DFT results

Compound & Case & Method & Remark & Trajectory maximum of E_pot − E_pot(perfect crystal) [eV] \\
\hline
AlF3 & recoiling F atom, α-AlF3 structure, bonded to 2 Al, 176-atom cell at 0 K, kicked along [-0.74 -0.26 1 0.58], 97° from pointing at a bonded neighbour, on a line that passes 0.1 Å from the F atom 2.9 Å ahead, one trajectory after a recoil of 24.8 eV & HSE06 on r²SCAN geometries & not checked against measurements & 16.14 \\